DFT results

## Mg3CdTe4 (P-43m), Ta on Mg's site, an ordered alloy
HSE06 results
minimum Ta–Te interatomic distance in charge state 0: 2.76 Å
off-center distance of the Ta dopant, charge state 0: 0.08 Å
minimum Ta–Te interatomic distance in charge state -1: 2.76 Å
off-center distance of the Ta dopant, charge state -1: 0.33 Å